formula; space group; system; functional; remark; mean outward shift of the defect site's first shell of neighbours [Å]; largest shift of a host atom [Å]
In4N2PAs; P3m1, No. 156; neutral N-on-P antisite (N_P), 32-atom simulation cell; r²SCAN; -; -0.265; 0.490
Ge3Si4; I-4m2, No. 119; neutral Ge vacancy (V_Ge) (site 4 of 4), 28-atom simulation cell; r²SCAN; -; -0.201; 1.169
Ga6AlP4As3; Imm2, No. 44; neutral As-on-Ga antisite (As_Ga) (site 2 of 6), 28-atom simulation cell; PBEsol; -; 0.118; 0.127
Ga2Al3N2P3; P1, No. 1; neutral Ga vacancy (V_Ga) (next to 3 N and 1 P), 30-atom simulation cell; r²SCAN; -; 0.223; 0.415
TaW3Se8; Pmm2, No. 25; neutral Se vacancy (V_Se) (site 3 of 4), 24-atom simulation cell; r2SCAN+D3(BJ); -; -0.193; 0.247
CoMoP2; P63/mmc; neutral Co vacancy, 32-atom cell; r²SCAN; -; 0.002; 0.054
Ru6CoAg; P4/mmm, No. 123; neutral Ag-on-Co antisite (Ag_Co), 32-atom simulation cell; r²SCAN; -; 0.081; 0.095
Sr3IrO6; P2_1/c, No. 14; neutral O vacancy (V_O) (site 3 of 3), 40-atom simulation cell; r²SCAN; not the ground state; 0.164; 0.844